DFT results

Within r2SCAN, Ba2O7Si2Zn (space group #15) is found to have a nearest neighbours (Si–O) of 1.60 Å, a nearest neighbours (Zn–O) of 1.95 Å and a nearest neighbours (Ba–O) of 2.69 Å.
O6Sr2TaV (space group #87) was studied in r2SCAN+U, where its nearest neighbours (Ta–O) equals 1.98 Å, its nearest neighbours (V–O) equals 1.98 Å and its nearest neighbours (Sr–O) equals 2.63 Å.
K2PtSe2 (space group Immm) was studied in r2SCAN+rVV10, where its nearest neighbours (Pt–Se) equals 2.49 Å and its nearest neighbours (K–Se) equals 3.32 Å.
Within r2SCAN, Ag2O6TeZn2 (space group #12) is found to have a nearest neighbours (Te–O) of 1.91 Å, a nearest neighbours (Zn–O) of 2.08 Å and a nearest neighbours (Ag–O) of 2.11 Å.
Ca4OPSb (space group #107) was studied in r2SCAN, where its nearest neighbours (Ca–O) equals 2.29 Å, its nearest neighbours (Ca–P) equals 2.89 Å and its nearest neighbours (Ca–Sb) equals 3.15 Å.
Ba6H26Mg7 (space group #71) was studied in r2SCAN, where its nearest neighbours (Mg–H) equals 1.90 Å and its nearest neighbours (Ba–H) equals 2.62 Å.
Within r2SCAN+rVV10, BeF3H4N (space group #14) is found to have a nearest neighbours (N–H) of 1.02 Å and a nearest neighbours (Be–F) of 1.50 Å.
Within r2SCAN+rVV10, Sc3Sb2Te (space group P63/mmc) is found to have a nearest neighbours (Sc–Sb) of 2.87 Å and a nearest neighbours (Sc–Te) of 3.01 Å.